{"compound": "Si3Ge (P-4m2) with Tl on 2.08% of the Si sites (7.5×10²⁰ cm⁻³)", "system": "ordered alloy, periodic array of neutral dopants, site beside 2 Si and 2 Ge, at the undoped r2SCAN lattice, site symmetry mm2, no spin-orbit coupling", "method": "TASK on r2SCAN geometries", "remark": "not checked against measurements; another form is close in energy, and other methods may prefer it", "Fermi level position below the valence band maximum of the undoped host at the same hole concentration with a jellium background [eV]": 0.317}
{"compound": "Mo(C6H6)2 adsorbed on Mo(321) precovered with 10.8 H per nm²", "system": "1.67 nm² cell", "method": "rev-vdW-DF2", "remark": "this method missed its lab check on clean surfaces; an adsorbate's ring lies on the surface, and has nearly left its metal", "surface binding energy of the adsorbate, Eb (negative if bound) [eV]": -3.35, "E_ads − E_ads(clean surface), positive if weaker [eV]": 1.95}
{"compound": "β-phase Si₃N₄ (0001) surface with areal densities of 6.0 NH₂/nm² and 6.0 NH/nm²", "system": "band of the wag of NH2 bonded to Hf and Si (mixed with the rock of NH2 bonded to Si; twist of NH2 bonded to Hf and Si; the higher in wavenumber of 2 such; one mode per cell) at the reacting site after the step N-HfCl(NH2)2* + NH3 → N-Hf(NH2)3* + HCl (earlier: HfCl4 binds at N-H and loses Cl as HCl, then NH3 replaces the grafted group's Cl with NH2, releasing HCl (twice)), 1.5 nm² supercell", "method": "r2SCAN+rVV10", "remark": "not checked against measurements; the product may have lower forms", "surface-normal component of the infrared intensity per cell [km/mol]": 19}
{"compound": "hexagonal La2O3", "space_group": "P-3m1", "system": "Ni on La's site, charge +1, spin 2, about Cs symmetry, nucleus: La with 7 O at 2.37 to 2.76 Å, 3.93 Å from the atom with the most spin, mean of 2 alike", "method": "PBEsol on HSE06 geometries", "remark": "a lower, rearranged state exists", "local spin population from Voronoi analysis [electrons]": 0.007}
{"compound": "α-Al₂O₃", "space_group": "R3̄c, #167", "system": "zinc–magnesium complex (Zn_Al–Mg_Al), charge +1, spin 3/2, about C1 symmetry, nucleus: Al with 6 O at 1.83 to 1.99 Å, 6.6 Å from the atom with the most spin", "method": "HSE06", "remark": "the isotropic part lacks core polarization", "smallest-magnitude principal value of the ²⁷Al hyperfine tensor [MHz]": -7.31, "aluminum-27 A-tensor principal value ranked second by magnitude [MHz]": -8.33, "²⁷Al principal hyperfine constant Aii (largest in magnitude) [MHz]": -8.60}
{"compound": "Ti", "space_group": "P6₃/mmc, #194", "system": "substitutional Be solute on the Ti site at the (0001) deformation fault (I2)", "method": "r2SCAN", "remark": "this method missed its lab check; this method probably overstates the magnetism", "change in fault energy per 1% of sites, estimated for a dilute random solid solution [mJ/m²]": -9.8}
{"compound": "aqueous [Ce(C7H5O2)(H2O)7]²⁺", "system": "capped square antiprismatic, doublet, ligand bound by 2 carboxyl O; ligand, in any protonation state: benzoate", "method": "ωB97M-V/SMD//B3LYP-D4 with no outer waters", "partial charge on Ce from IAO population analysis [e]": 1.47, "intrinsic atomic orbital charge on the benzoate ligand [e]": -0.59, "mean IAO charge of the aqua ligands [e]": 0.16, "IAO charge on the most positive H [e]": 0.429, "atomic spin population of cerium": 1.01}
{"compound": "regular interfacial Si-N bond at polar 4H-SiC faces covered by nitrided SiO₂", "system": "1.6 Å into the amorphous SiO2 from interface 1, the Si face, (0001), of 4H-SiC against nitrided SiO2, total charge 0, reaction: Si-N + H2O → Si-OH + H-N", "method": "HSE06", "remark": "one path at one site in one model; may include a change elsewhere in the stack; not checked against measurements", "forward activation energy [eV]": 1.32, "ETS − EFS [eV]": 0.96, "reaction energy [eV]": 0.36}
{"compound": "pristine tantalum (110) substrate", "system": "C atom (bonded to 3 H and Si; one of 3 alike) of intact adsorbed SiMe3Cl, coverage = 0.81/nm2", "method": "r2SCAN on r2SCAN+rVV10 geometries", "remark": "at best metastable, as a reacted form is lower", "net Bader charge of the carbon atom in the ground state [e]": -0.82, "spread of initial-state C 1s binding-energy shifts over like sites (maximum minus minimum) [eV]": 0.19}
{"compound": "amorphous gallium zinc oxide with an atomic Ga:Zn ratio of 1:1", "system": "Ga atom (bonded to 4 O at 1.84 to 1.89 Å), pristine structure from quench run 6", "method": "r2SCAN with semicore states", "remark": "such values missed their lab check; a learned potential made the glass; the sign means little, as η is near 1", "gallium-71 quadrupolar coupling C_Q [MHz]": 13.6}
{"compound": "Mo substituting for Ru at the coincidence interface of RuAl(110) with Ta-terminated WC-type TaN(0001)", "system": "substituting on the most open Ru site, one solute atom per 1.51 nm², matched at 6:10 surface cells, rotated by 24.7°, TaN strained by 1.6% and -0.5%", "method": "r2SCAN", "remark": "not checked against measurements; an idealized interface, with no sites tried inside the TaN", "energy change on moving the solute from a substitutional site in bulk RuAl to the segregation site [eV]": 0.13}
{"compound": "gas-phase dissociative ionization e⁻ + Co(NH2)(iPr-amd) → Co(iPr-amd) + NH2⁺ + 2 e⁻", "system": "iPr-amd: N,N'-diisopropylacetamidinato", "method": "PBE0-D3(BJ)//ωB97X-D3(BJ)", "remark": "not checked against measurements", "thermodynamic threshold energy at 0 K [eV]": 14.74}